Computed values

- tetragonal Sc$_2$Fe$_5$CoB$_2$ in P4/mbm, no. 127: DFT-r2SCAN ⟨V$_{Bader}$⟩(Sc) 9.7 Å3, ⟨V$_{Bader}$⟩(Fe) 12.6 Å3, ⟨V$_{Bader}$⟩(Co) 13.6 Å3, ⟨V$_{Bader}$⟩(B) 10.1 Å3
- rhombohedral ordered HgTe$_{0.8}$Se$_{0.2}$ in R3m, no. 160: r²SCAN+rVV10 rigidity modulus 12.8 GPa, modulus of elasticity 35.1 GPa, negative ratio of transverse to axial strain 0.37, density 7.88 g cm⁻³, bulk modulus −V(∂P/∂V) 44.6 GPa, universal elastic anisotropy index 1.5